Calculated properties

Q: What does DFT (r2SCAN) give for SrLaPt2Zn2 (P-3m1)?
A: The lowest ω_opt(Γ) (< 0 if imaginary) is 54.80 cm⁻¹.

Q: What does DFT (r2SCAN) give for cubic perovskite cesium magnesium chloride (pressure: 4 GPa)?
A: The lowest ω_opt(Γ) (< 0 if imaginary) is 100.5 cm⁻¹, the direction-averaged optical dielectric constant is 2.990, the directionally averaged long-wavelength refractive index is 1.729 and the birefringence (ne − no) is 0.000.